Computed values

Crystal; Space group; Case; Theory; Remark; ΔE relative to the P4̄3m configuration [meV per atom]
ScB₃N₄; Amm2; Ima2-ordered; PET-OMat-S (machine-learned potential); doubtful: a label or description may not fit the structure that was computed; -239.8